Zr2SnTiTe8 [C2/m] was studied in LDA (remark: doubtful: it includes the strain energy of another functional's geometry), where its excess enthalpy over a mechanical mixture of R3̄m Zr₃TiTe₈ and R3̄m Sn₃TiTe₈ equals 33.19 meV atom⁻¹.